Computed values

Crystal	Symmetry	System	Method	Result
Na3TeH	Pm-3m	-	DFT (PBEsol)	wavenumber of the lowest-lying optical phonon at the Brillouin zone centre (negative if imaginary) 104.4 cm-1; relative permittivity ε_r (electronic contribution, averaged over directions) 4.834; directionally averaged long-wavelength refractive index 2.199; optical anisotropy Δn (n_e − n_o) 0.000
Ca3Sb2S4Te2	R-3m	+1.5% biaxial strain in the (0001) plane	HSE06+D3(BJ)	wavenumber of the lowest-lying optical phonon at the Brillouin zone centre (negative if imaginary) 29.19 cm-1
ZrCd2O4	Pbam	-	r²SCAN+D3(BJ)-ATM	wavenumber of the lowest-lying optical phonon at the Brillouin zone centre (negative if imaginary) 71.49 cm-1; relative permittivity ε_r (electronic contribution, averaged over directions) 4.782; directionally averaged long-wavelength refractive index 2.187
Zn3Sn	R-3m	-	PET-OMat-S (machine-learned potential)	wavenumber of the lowest-lying optical phonon at the Brillouin zone centre (negative if imaginary) 42.38 cm-1
In4P3Sb	P-43m	-	DFT (PBEsol)	wavenumber of the lowest-lying optical phonon at the Brillouin zone centre (negative if imaginary) 52.08 cm-1; mean κ_lat (T = 300 K) 16.62 W m-1 K-1; isotropic average of the lattice thermal conductivity tensor at 300 K in the absence of isotopic disorder 16.70 W m-1 K-1
MgPb2S3	P3m1	-	r2SCAN meta-GGA	wavenumber of the lowest-lying optical phonon at the Brillouin zone centre (negative if imaginary) -25.34 cm-1
HgMgTe2	P3m1	-	DFT (PBEsol)	wavenumber of the lowest-lying optical phonon at the Brillouin zone centre (negative if imaginary) 17.79 cm-1
Ga3InBa	I-4m2	ε_biax = +3% in the (001) plane, all other strains zero	r2SCAN meta-GGA	wavenumber of the lowest-lying optical phonon at the Brillouin zone centre (negative if imaginary) 50.98 cm-1